Computed values

TM predicts that Zr2CrTi2Mn (space group Cmcm) (remark: doubtful: it includes the strain energy of another functional's geometry) has a formation energy per atom of -0.01 eV atom⁻¹.

DFT-r2SCAN gives Nb6Ru7 (space group R-3m) a formation energy per atom of -0.16 eV atom⁻¹.